{"formula": "orthorhombic Ti3ZnGa3Al3", "sg": "Amm2", "xc": "r²SCAN", "formation enthalpy [eV per atom]": -0.45}
{"formula": "monoclinic CoAuF8", "sg": "C2/m", "xc": "r2SCAN+U", "formation enthalpy [eV per atom]": -1.41}
{"formula": "tetragonal Tl2Cd3Te4", "sg": "P4_2/nnm", "xc": "GGA-PBEsol", "formation enthalpy [eV per atom]": -0.25}
{"formula": "rhombohedral EuMoN2", "sg": "R-3m", "xc": "GGA-PBE", "formation enthalpy [eV per atom]": -0.72}
{"formula": "rhombohedral Cr2S3", "sg": "R-3", "xc": "GGA-PBE", "formation enthalpy [eV per atom]": -0.73, "experimental value": "Cr2S3 (phase not stated): formation enthalpy -432.3 kJ/mol (298.15 K)"}
{"formula": "tetragonal ScRu4Si3", "sg": "P4/mmm", "xc": "r²SCAN", "formation enthalpy [eV per atom]": -0.77}
{"formula": "monoclinic MgBe2O3", "sg": "Cc", "xc": "r²SCAN", "formation enthalpy [eV per atom]": -2.84}
{"formula": "tetragonal TlInSe2", "sg": "I-4m2", "xc": "r2SCAN+rVV10", "formation enthalpy [eV per atom]": -0.63}